Relaxed structures from a DFT study of atomic I adsorbed on Si-terminated C54-TiSi2(111) precovered with 6.6 I per nm²

They can include metastable forms and reference structures, such as a clean host or a free molecule. Learned potentials proposed many of the starting structures, and made any amorphous part.

A slab (I10Si48Ti24), relaxed in rev-vdW-DF2 with the first 30 atoms held:
82
Lattice="11.8869 0 0 -3.2621 11.4608 0 0 0 22.5" pbc="T T F"
Si 0.07 2.651 6
Si 6.014 2.651 6
Si 2.945 6.471 6
Si 8.889 6.471 6
Si -0.123 10.292 6
Si 5.82 10.292 6
Si 3.042 1.896 6.934
Si 8.986 1.896 6.934
Si -0.026 5.716 6.934
Si 5.917 5.716 6.934
Si 2.849 9.536 6.934
Si 8.792 9.536 6.934
Ti 5.072 0.384 7.256
Ti 11.016 0.384 7.256
Ti 2.004 4.204 7.256
Ti 7.947 4.204 7.256
Ti -1.065 8.024 7.256
Ti 4.879 8.024 7.256
Ti -0.968 3.448 8.19
Ti 4.975 3.448 8.19
Ti 1.907 7.269 8.19
Ti 7.85 7.269 8.19
Ti -1.162 11.089 8.19
Ti 4.782 11.089 8.19
Si 1.062 1.936 8.512
Si 7.005 1.936 8.512
Si 3.937 5.757 8.512
Si 9.88 5.757 8.512
Si 0.868 9.577 8.512
Si 6.812 9.577 8.512
Si 3.972 1.22 9.424
Si 9.88 1.229 9.436
Si 0.897 5.011 9.427
Si 6.857 5.035 9.43
Si 3.78 8.848 9.438
Si -2.144 8.881 9.441
Si 2.891 3.484 9.726
Si 8.853 3.499 9.702
Si -0.138 7.273 9.722
Si 5.749 7.279 9.663
Si 2.714 11.109 9.693
Si 8.618 11.145 9.736
Si 5.885 2.684 10.459
Si 8.846 6.607 10.501
Si -0.195 10.364 10.515
Si -0.004 2.654 10.644
Si 2.816 6.402 10.698
Si 5.745 10.351 10.663
Ti 2.049 1.174 11.081
Ti -1.095 4.987 11.085
Ti 1.793 8.765 11.108
Ti 7.914 1.181 11.206
Ti 4.936 4.962 11.192
Ti 7.787 8.867 11.15
Ti 4.697 8.006 11.848
Ti 5.013 0.429 11.937
Si 9.835 2.734 12.025
Ti 1.808 4.079 11.982
Ti 7.898 4.3 11.96
Si 6.872 6.607 11.995
Ti -1.108 8.069 11.95
Si 3.7 10.303 12.041
Ti 10.912 0.382 12.075
Si 0.831 6.393 12.223
Si -2.162 10.357 12.201
Si 3.86 2.696 12.294
Si 6.175 2.623 12.794
Si 9.121 6.348 12.875
Si 0.236 10.091 12.85
Si -0.143 3.081 13.295
Si 6.275 9.396 13.277
Si 2.379 7.603 13.475
I 4.595 6.07 13.814
I 8.802 0.446 14.027
I 0.603 0.077 14.56
I 2.779 3.318 14.701
I -1.449 7.446 14.817
I 1.583 11.389 14.811
I 7.315 3.763 14.898
I -0.813 3.528 15.737
I 6.762 8.7 15.677
I 2.159 7.797 15.981

A slab (I10Si48Ti24), relaxed in rev-vdW-DF2 with the first 30 atoms held:
82
Lattice="11.8869 0 0 -3.2621 11.4608 0 0 0 22.5" pbc="T T F"
Si 0.07 2.651 6
Si 6.014 2.651 6
Si 2.945 6.471 6
Si 8.889 6.471 6
Si -0.123 10.292 6
Si 5.82 10.292 6
Si 3.042 1.896 6.934
Si 8.986 1.896 6.934
Si -0.026 5.716 6.934
Si 5.917 5.716 6.934
Si 2.849 9.536 6.934
Si 8.792 9.536 6.934
Ti 5.072 0.384 7.256
Ti 11.016 0.384 7.256
Ti 2.004 4.204 7.256
Ti 7.947 4.204 7.256
Ti -1.065 8.024 7.256
Ti 4.879 8.024 7.256
Ti -0.968 3.448 8.19
Ti 4.975 3.448 8.19
Ti 1.907 7.269 8.19
Ti 7.85 7.269 8.19
Ti -1.162 11.089 8.19
Ti 4.782 11.089 8.19
Si 1.062 1.936 8.512
Si 7.005 1.936 8.512
Si 3.937 5.757 8.512
Si 9.88 5.757 8.512
Si 0.868 9.577 8.512
Si 6.812 9.577 8.512
Si 0.887 5.003 9.428
Si 6.829 5.037 9.431
Si -2.155 8.88 9.414
Si 3.996 1.23 9.457
Si 9.888 1.23 9.469
Si 3.82 8.851 9.453
Si 2.904 3.455 9.735
Si 8.854 3.488 9.716
Si -0.17 7.258 9.7
Si 5.79 7.296 9.727
Si 2.724 11.102 9.71
Si 8.642 11.145 9.711
Si 2.822 6.481 10.489
Si 8.754 6.498 10.481
Si -0.157 10.414 10.516
Si 5.927 2.679 10.584
Si 0.013 2.683 10.679
Si 5.754 10.361 10.668
Ti 1.775 8.747 11.032
Ti -1.085 5.016 11.069
Ti 4.865 4.979 11.115
Ti 7.788 8.793 11.099
Ti 2.038 1.153 11.151
Ti 7.943 1.185 11.271
Ti 4.988 0.387 11.955
Ti 10.918 0.408 11.976
Ti 1.899 4.177 11.99
Ti 7.766 4.24 11.961
Ti -1.119 7.975 11.964
Ti 4.764 8.046 11.993
Si -2.174 10.246 12.033
Si 3.676 10.283 12.037
Si 9.862 2.81 12.093
Si 6.723 6.555 12.089
Si 3.93 2.68 12.292
Si 0.829 6.472 12.257
Si 3.125 6.277 12.846
Si 0.223 9.908 12.817
Si 9.054 6.43 12.86
Si 6.232 2.498 13.115
Si -0.125 3.317 13.303
Si 6.497 9.464 13.262
I 8.944 0.428 14.022
I 0.976 0.45 14.102
I 2.991 3.632 14.693
I 8.052 5.082 14.797
I -0.309 7.327 14.76
I 1.358 11.062 14.788
I 3.998 7.558 14.906
I 7.528 8.988 15.543
I 6.412 2.308 15.843
I -0.656 3.363 15.819

A slab (I10Si48Ti24), relaxed in rev-vdW-DF2 with the first 30 atoms held:
82
Lattice="11.8869 0 0 -3.2621 11.4608 0 0 0 22.5" pbc="T T F"
Si 0.07 2.651 6
Si 6.014 2.651 6
Si 2.945 6.471 6
Si 8.889 6.471 6
Si -0.123 10.292 6
Si 5.82 10.292 6
Si 3.042 1.896 6.934
Si 8.986 1.896 6.934
Si -0.026 5.716 6.934
Si 5.917 5.716 6.934
Si 2.849 9.536 6.934
Si 8.792 9.536 6.934
Ti 5.072 0.384 7.256
Ti 11.016 0.384 7.256
Ti 2.004 4.204 7.256
Ti 7.947 4.204 7.256
Ti -1.065 8.024 7.256
Ti 4.879 8.024 7.256
Ti -0.968 3.448 8.19
Ti 4.975 3.448 8.19
Ti 1.907 7.269 8.19
Ti 7.85 7.269 8.19
Ti -1.162 11.089 8.19
Ti 4.782 11.089 8.19
Si 1.062 1.936 8.512
Si 7.005 1.936 8.512
Si 3.937 5.757 8.512
Si 9.88 5.757 8.512
Si 0.868 9.577 8.512
Si 6.812 9.577 8.512
Si 3.976 1.23 9.428
Si 9.89 1.194 9.416
Si 6.863 5.045 9.432
Si -2.159 8.877 9.445
Si 0.95 5.029 9.452
Si 3.769 8.877 9.458
Si 8.839 3.442 9.689
Si 2.93 3.47 9.742
Si -0.156 7.281 9.716
Si 5.757 7.313 9.699
Si 2.721 11.14 9.71
Si 8.636 11.111 9.721
Si -0.036 2.682 10.5
Si 8.835 6.572 10.516
Si -0.165 10.408 10.507
Si 5.88 2.689 10.585
Si 5.766 10.335 10.649
Si 2.881 6.538 10.65
Ti -1.097 4.929 11.015
Ti 2.002 1.19 11.109
Ti 7.93 1.196 11.102
Ti 4.888 4.994 11.084
Ti 7.774 8.785 11.113
Ti 1.801 8.818 11.209
Ti 10.905 0.342 11.998
Ti 4.944 0.435 11.953
Ti 7.838 4.103 11.975
Ti 1.919 4.19 12.007
Si 0.824 6.438 12.043
Si 6.845 6.409 12.013
Ti -1.19 7.92 12.039
Ti 4.805 8.045 11.978
Si 9.891 2.676 12.124
Si 3.727 10.437 12.065
Si 3.976 2.745 12.222
Si -2.237 10.292 12.207
Si 0.067 9.975 12.847
Si 0.258 2.423 12.869
Si 9.246 6.075 12.859
Si 6.252 2.475 13.155
Si 3.609 5.671 13.274
Si 5.673 10.772 13.283
I 2.736 8.154 13.895
I 6.755 7.963 14.144
I -3.065 11.196 14.669
I 8.831 4.458 14.828
I 0.902 11.39 14.759
I 1.148 3.707 14.899
I -0.806 7.712 14.886
I 4.319 5.502 15.711
I 6.236 2.323 15.767
I 5.18 10.768 15.817

A slab (I10Si48Ti24), relaxed in rev-vdW-DF2 with the first 30 atoms held:
82
Lattice="11.8869 0 0 -3.2621 11.4608 0 0 0 22.5" pbc="T T F"
Si 0.07 2.651 6
Si 6.014 2.651 6
Si 2.945 6.471 6
Si 8.889 6.471 6
Si -0.123 10.292 6
Si 5.82 10.292 6
Si 3.042 1.896 6.934
Si 8.986 1.896 6.934
Si -0.026 5.716 6.934
Si 5.917 5.716 6.934
Si 2.849 9.536 6.934
Si 8.792 9.536 6.934
Ti 5.072 0.384 7.256
Ti 11.016 0.384 7.256
Ti 2.004 4.204 7.256
Ti 7.947 4.204 7.256
Ti -1.065 8.024 7.256
Ti 4.879 8.024 7.256
Ti -0.968 3.448 8.19
Ti 4.975 3.448 8.19
Ti 1.907 7.269 8.19
Ti 7.85 7.269 8.19
Ti -1.162 11.089 8.19
Ti 4.782 11.089 8.19
Si 1.062 1.936 8.512
Si 7.005 1.936 8.512
Si 3.937 5.757 8.512
Si 9.88 5.757 8.512
Si 0.868 9.577 8.512
Si 6.812 9.577 8.512
Si 3.976 1.23 9.428
Si 9.89 1.194 9.416
Si 6.863 5.045 9.433
Si -2.159 8.877 9.444
Si 0.949 5.029 9.452
Si 3.769 8.877 9.458
Si 8.839 3.442 9.689
Si 2.931 3.47 9.743
Si -0.156 7.282 9.716
Si 5.757 7.312 9.699
Si 2.721 11.139 9.71
Si 8.635 11.111 9.72
Si -0.036 2.682 10.5
Si 8.835 6.572 10.515
Si -0.166 10.407 10.508
Si 5.879 2.689 10.584
Si 5.766 10.334 10.648
Si 2.881 6.538 10.65
Ti -1.097 4.929 11.015
Ti 2.002 1.19 11.109
Ti 7.93 1.196 11.102
Ti 4.889 4.994 11.088
Ti 7.775 8.786 11.111
Ti 1.801 8.818 11.208
Ti 10.905 0.341 11.997
Ti 4.945 0.436 11.953
Ti 7.84 4.105 11.974
Ti 1.916 4.189 12.008
Si 0.823 6.438 12.043
Si 6.847 6.412 12.02
Ti -1.189 7.921 12.039
Ti 4.806 8.045 11.979
Si 9.89 2.675 12.124
Si 3.727 10.437 12.065
Si 3.974 2.745 12.223
Si -2.236 10.293 12.208
Si 0.068 9.976 12.847
Si 0.256 2.422 12.87
Si 9.245 6.077 12.859
Si 6.25 2.48 13.154
Si 3.606 5.672 13.275
Si 5.676 10.765 13.282
I 2.734 8.155 13.893
I 6.745 7.956 14.159
I -3.065 11.195 14.67
I 8.838 4.454 14.826
I 0.903 11.39 14.76
I 1.148 3.704 14.898
I -0.805 7.708 14.886
I 4.303 5.506 15.718
I 6.229 2.332 15.767
I 5.178 10.775 15.815

A slab (I10Si48Ti24), relaxed in rev-vdW-DF2 with the first 30 atoms held:
82
Lattice="11.8869 0 0 -3.2621 11.4608 0 0 0 22.5" pbc="T T F"
Si 0.07 2.651 6
Si 6.014 2.651 6
Si 2.945 6.471 6
Si 8.889 6.471 6
Si -0.123 10.292 6
Si 5.82 10.292 6
Si 3.042 1.896 6.934
Si 8.986 1.896 6.934
Si -0.026 5.716 6.934
Si 5.917 5.716 6.934
Si 2.849 9.536 6.934
Si 8.792 9.536 6.934
Ti 5.072 0.384 7.256
Ti 11.016 0.384 7.256
Ti 2.004 4.204 7.256
Ti 7.947 4.204 7.256
Ti -1.065 8.024 7.256
Ti 4.879 8.024 7.256
Ti -0.968 3.448 8.19
Ti 4.975 3.448 8.19
Ti 1.907 7.269 8.19
Ti 7.85 7.269 8.19
Ti -1.162 11.089 8.19
Ti 4.782 11.089 8.19
Si 1.062 1.936 8.512
Si 7.005 1.936 8.512
Si 3.937 5.757 8.512
Si 9.88 5.757 8.512
Si 0.868 9.577 8.512
Si 6.812 9.577 8.512
Si 3.973 1.219 9.423
Si 9.88 1.229 9.436
Si 0.895 5.009 9.426
Si 6.857 5.034 9.43
Si 3.78 8.848 9.438
Si -2.145 8.881 9.44
Si 2.892 3.485 9.725
Si 8.854 3.498 9.703
Si -0.138 7.273 9.723
Si 5.75 7.279 9.663
Si 2.714 11.109 9.692
Si 8.619 11.145 9.736
Si 5.885 2.683 10.459
Si 8.845 6.606 10.499
Si -0.194 10.364 10.515
Si -0.004 2.654 10.645
Si 2.816 6.402 10.698
Si 5.745 10.352 10.664
Ti 2.049 1.173 11.079
Ti -1.096 4.987 11.086
Ti 1.793 8.765 11.108
Ti 7.787 8.867 11.149
Ti 7.914 1.181 11.208
Ti 4.936 4.962 11.191
Ti 4.696 8.005 11.849
Ti 5.011 0.429 11.936
Ti -1.109 8.068 11.95
Si 9.835 2.734 12.026
Ti 1.808 4.079 11.982
Ti 7.897 4.299 11.96
Si 6.87 6.606 11.991
Si 3.7 10.303 12.042
Ti 10.911 0.383 12.074
Si 0.83 6.391 12.222
Si -2.162 10.357 12.199
Si 3.86 2.696 12.295
Si 6.175 2.623 12.794
Si 9.116 6.352 12.875
Si 0.237 10.09 12.85
Si -0.144 3.083 13.298
Si 6.273 9.395 13.276
Si 2.375 7.599 13.474
I 4.595 6.069 13.815
I 8.802 0.447 14.024
I 0.6 0.08 14.557
I 2.777 3.317 14.699
I -1.452 7.453 14.816
I 1.587 11.389 14.809
I 7.316 3.764 14.897
I -0.817 3.538 15.737
I 6.756 8.703 15.678
I 2.152 7.793 15.978

A slab (I10Si48Ti24), relaxed in rev-vdW-DF2 with the first 30 atoms held:
82
Lattice="11.8869 0 0 -3.2621 11.4608 0 0 0 22.5" pbc="T T F"
Si 0.07 2.651 6
Si 6.014 2.651 6
Si 2.945 6.471 6
Si 8.889 6.471 6
Si -0.123 10.292 6
Si 5.82 10.292 6
Si 3.042 1.896 6.934
Si 8.986 1.896 6.934
Si -0.026 5.716 6.934
Si 5.917 5.716 6.934
Si 2.849 9.536 6.934
Si 8.792 9.536 6.934
Ti 5.072 0.384 7.256
Ti 11.016 0.384 7.256
Ti 2.004 4.204 7.256
Ti 7.947 4.204 7.256
Ti -1.065 8.024 7.256
Ti 4.879 8.024 7.256
Ti -0.968 3.448 8.19
Ti 4.975 3.448 8.19
Ti 1.907 7.269 8.19
Ti 7.85 7.269 8.19
Ti -1.162 11.089 8.19
Ti 4.782 11.089 8.19
Si 1.062 1.936 8.512
Si 7.005 1.936 8.512
Si 3.937 5.757 8.512
Si 9.88 5.757 8.512
Si 0.868 9.577 8.512
Si 6.812 9.577 8.512
Si 3.972 1.219 9.424
Si 9.881 1.229 9.437
Si 0.897 5.011 9.427
Si 6.857 5.035 9.43
Si 3.78 8.85 9.438
Si -2.145 8.882 9.44
Si 2.891 3.484 9.726
Si 8.853 3.499 9.702
Si -0.138 7.274 9.723
Si 5.749 7.279 9.663
Si 2.714 11.11 9.693
Si 8.619 11.145 9.736
Si 5.884 2.684 10.459
Si 8.846 6.606 10.501
Si -0.195 10.364 10.515
Si -0.004 2.655 10.643
Si 2.817 6.404 10.697
Si 5.746 10.353 10.663
Ti 2.048 1.175 11.08
Ti -1.094 4.988 11.086
Ti 1.793 8.766 11.109
Ti 7.914 1.183 11.206
Ti 4.936 4.962 11.193
Ti 7.787 8.867 11.15
Ti 4.698 8.007 11.848
Ti 5.014 0.431 11.937
Ti -1.109 8.069 11.95
Si 9.836 2.735 12.024
Ti 1.808 4.081 11.982
Ti 7.898 4.301 11.96
Si 6.871 6.607 11.994
Si 3.7 10.304 12.041
Ti 10.912 0.384 12.074
Si 0.833 6.395 12.223
Si -2.162 10.358 12.2
Si 3.859 2.697 12.296
Si 6.175 2.625 12.793
Si 9.121 6.351 12.875
Si 0.238 10.089 12.851
Si -0.142 3.079 13.295
Si 6.276 9.397 13.278
Si 2.38 7.604 13.477
I 4.593 6.072 13.815
I 8.805 0.447 14.029
I 0.607 0.079 14.558
I 2.778 3.321 14.702
I -1.445 7.447 14.817
I 1.583 11.393 14.811
I 7.315 3.765 14.897
I -0.815 3.527 15.737
I 6.766 8.699 15.676
I 2.162 7.803 15.983

A slab (I10Si48Ti24), relaxed in rev-vdW-DF2 with the first 30 atoms held:
82
Lattice="11.8869 0 0 -3.2621 11.4608 0 0 0 22.5" pbc="T T F"
Si 0.07 2.651 6
Si 6.014 2.651 6
Si 2.945 6.471 6
Si 8.889 6.471 6
Si -0.123 10.292 6
Si 5.82 10.292 6
Si 3.042 1.896 6.934
Si 8.986 1.896 6.934
Si -0.026 5.716 6.934
Si 5.917 5.716 6.934
Si 2.849 9.536 6.934
Si 8.792 9.536 6.934
Ti 5.072 0.384 7.256
Ti 11.016 0.384 7.256
Ti 2.004 4.204 7.256
Ti 7.947 4.204 7.256
Ti -1.065 8.024 7.256
Ti 4.879 8.024 7.256
Ti -0.968 3.448 8.19
Ti 4.975 3.448 8.19
Ti 1.907 7.269 8.19
Ti 7.85 7.269 8.19
Ti -1.162 11.089 8.19
Ti 4.782 11.089 8.19
Si 1.062 1.936 8.512
Si 7.005 1.936 8.512
Si 3.937 5.757 8.512
Si 9.88 5.757 8.512
Si 0.868 9.577 8.512
Si 6.812 9.577 8.512
Si 0.887 5.002 9.428
Si 6.829 5.037 9.431
Si -2.156 8.88 9.414
Si 3.995 1.229 9.457
Si 9.888 1.232 9.468
Si 3.819 8.851 9.452
Si 2.904 3.455 9.735
Si 8.854 3.488 9.716
Si -0.17 7.259 9.699
Si 5.79 7.297 9.727
Si 2.724 11.102 9.71
Si 8.641 11.145 9.712
Si 2.822 6.482 10.489
Si 8.754 6.499 10.48
Si -0.157 10.414 10.517
Si 5.927 2.68 10.584
Si 0.013 2.682 10.678
Si 5.754 10.362 10.669
Ti 1.775 8.748 11.031
Ti 2.038 1.154 11.15
Ti -1.085 5.017 11.069
Ti 4.864 4.979 11.114
Ti 7.789 8.794 11.1
Ti 7.942 1.186 11.27
Ti 4.988 0.387 11.955
Ti 10.918 0.411 11.978
Ti 1.897 4.175 11.99
Ti 7.765 4.242 11.96
Ti -1.119 7.976 11.964
Ti 4.763 8.046 11.992
Si -2.173 10.248 12.036
Si 3.677 10.284 12.037
Si 9.861 2.812 12.092
Si 6.721 6.556 12.089
Si 3.929 2.68 12.293
Si 0.83 6.473 12.254
Si 3.125 6.276 12.847
Si 0.225 9.908 12.817
Si 9.052 6.434 12.859
Si 6.231 2.5 13.113
Si -0.127 3.314 13.303
Si 6.494 9.464 13.263
I 8.941 0.429 14.024
I 0.972 0.444 14.109
I 2.986 3.632 14.694
I 8.049 5.086 14.796
I -0.313 7.329 14.761
I 1.359 11.063 14.788
I 3.996 7.56 14.905
I 7.526 8.985 15.543
I 6.409 2.312 15.842
I -0.66 3.358 15.818

A slab (I10Si48Ti24), relaxed in rev-vdW-DF2 with the first 30 atoms held:
82
Lattice="11.8869 0 0 -3.2621 11.4608 0 0 0 22.5" pbc="T T F"
Si 0.07 2.651 6
Si 6.014 2.651 6
Si 2.945 6.471 6
Si 8.889 6.471 6
Si -0.123 10.292 6
Si 5.82 10.292 6
Si 3.042 1.896 6.934
Si 8.986 1.896 6.934
Si -0.026 5.716 6.934
Si 5.917 5.716 6.934
Si 2.849 9.536 6.934
Si 8.792 9.536 6.934
Ti 5.072 0.384 7.256
Ti 11.016 0.384 7.256
Ti 2.004 4.204 7.256
Ti 7.947 4.204 7.256
Ti -1.065 8.024 7.256
Ti 4.879 8.024 7.256
Ti -0.968 3.448 8.19
Ti 4.975 3.448 8.19
Ti 1.907 7.269 8.19
Ti 7.85 7.269 8.19
Ti -1.162 11.089 8.19
Ti 4.782 11.089 8.19
Si 1.062 1.936 8.512
Si 7.005 1.936 8.512
Si 3.937 5.757 8.512
Si 9.88 5.757 8.512
Si 0.868 9.577 8.512
Si 6.812 9.577 8.512
Si 0.887 5.002 9.429
Si 6.83 5.037 9.432
Si -2.155 8.879 9.414
Si 3.995 1.23 9.457
Si 9.889 1.231 9.469
Si 3.819 8.851 9.452
Si 2.904 3.455 9.734
Si 8.854 3.488 9.716
Si -0.17 7.258 9.699
Si 5.791 7.296 9.727
Si 2.724 11.102 9.71
Si 8.641 11.144 9.711
Si 2.822 6.482 10.489
Si 8.755 6.499 10.481
Si -0.157 10.415 10.517
Si 5.927 2.68 10.585
Si 0.013 2.683 10.678
Si 5.754 10.361 10.669
Ti 1.775 8.748 11.031
Ti -1.085 5.016 11.069
Ti 4.865 4.979 11.114
Ti 7.789 8.794 11.1
Ti 2.037 1.155 11.151
Ti 7.943 1.186 11.27
Ti 4.988 0.386 11.954
Ti 10.92 0.409 11.977
Ti 1.898 4.177 11.99
Ti 7.765 4.24 11.961
Ti -1.121 7.974 11.963
Ti 4.763 8.046 11.991
Si -2.172 10.247 12.035
Si 3.677 10.284 12.037
Si 9.862 2.811 12.093
Si 6.722 6.556 12.091
Si 3.932 2.681 12.29
Si 0.829 6.473 12.258
Si 3.124 6.278 12.846
Si 0.225 9.905 12.817
Si 9.05 6.431 12.861
Si 6.235 2.494 13.115
Si -0.124 3.312 13.3
Si 6.497 9.458 13.265
I 8.946 0.422 14.024
I 0.975 0.447 14.105
I 2.997 3.632 14.692
I 8.049 5.082 14.799
I -0.309 7.322 14.759
I 1.358 11.059 14.786
I 4.002 7.557 14.905
I 7.539 8.978 15.54
I 6.419 2.3 15.848
I -0.654 3.365 15.816

A slab (I9Si48Ti24), relaxed in rev-vdW-DF2 with the first 30 atoms held:
81
Lattice="11.8869 0 0 -3.2621 11.4608 0 0 0 22.5" pbc="T T F"
Si 0.07 2.651 6
Si 6.014 2.651 6
Si 2.945 6.471 6
Si 8.889 6.471 6
Si -0.123 10.292 6
Si 5.82 10.292 6
Si 3.042 1.896 6.934
Si 8.986 1.896 6.934
Si -0.026 5.716 6.934
Si 5.917 5.716 6.934
Si 2.849 9.536 6.934
Si 8.792 9.536 6.934
Ti 5.072 0.384 7.256
Ti 11.016 0.384 7.256
Ti 2.004 4.204 7.256
Ti 7.947 4.204 7.256
Ti -1.065 8.024 7.256
Ti 4.879 8.024 7.256
Ti -0.968 3.448 8.19
Ti 4.975 3.448 8.19
Ti 1.907 7.269 8.19
Ti 7.85 7.269 8.19
Ti -1.162 11.089 8.19
Ti 4.782 11.089 8.19
Si 1.062 1.936 8.512
Si 7.005 1.936 8.512
Si 3.937 5.757 8.512
Si 9.88 5.757 8.512
Si 0.868 9.577 8.512
Si 6.812 9.577 8.512
Si 3.976 1.224 9.44
Si 0.892 5.027 9.426
Si 6.852 5.028 9.429
Si 3.792 8.83 9.442
Si -2.153 8.863 9.44
Si 9.895 1.227 9.459
Si 2.888 3.486 9.725
Si 8.861 3.49 9.719
Si -0.157 7.266 9.712
Si 5.808 7.282 9.697
Si 2.72 11.094 9.698
Si 8.625 11.132 9.736
Si 5.929 2.703 10.489
Si 8.742 6.521 10.492
Si -0.204 10.373 10.492
Si 2.812 6.426 10.619
Si 0.014 2.682 10.654
Si 5.757 10.322 10.677
Ti 2.05 1.171 11.115
Ti -1.101 5.002 11.088
Ti 4.915 4.982 11.123
Ti 1.755 8.751 11.061
Ti 7.8 8.818 11.144
Ti 7.937 1.153 11.222
Ti 4.661 7.937 11.811
Ti 5.013 0.408 11.944
Ti -1.1 8.079 11.948
Ti 1.889 4.193 11.996
Ti 7.863 4.295 11.979
Si 3.685 10.232 12.049
Ti 10.897 0.382 12.062
Si 9.856 2.768 12.082
Si 0.822 6.471 12.181
Si 6.705 6.596 12.241
Si -2.194 10.346 12.191
Si 3.893 2.699 12.258
Si 6.231 2.518 12.832
Si 9.025 6.458 12.85
Si 0.186 10.103 12.828
Si -0.058 3.105 13.282
Si 2.882 6.863 13.264
Si 6.264 9.165 13.287
I 8.823 0.352 14.021
I 0.647 0.13 14.533
I 3.111 3.698 14.62
I -1.338 7.43 14.785
I 1.545 11.249 14.833
I 7.271 3.795 14.87
I -0.674 3.541 15.733
I 2.502 7.377 15.729
I 6.8 8.507 15.655
